DFT results

Crystal, Space group, Functional, E_form [eV atom⁻¹]
LaAgAs₂, "Pbcm, no. 57", r2SCAN, -0.96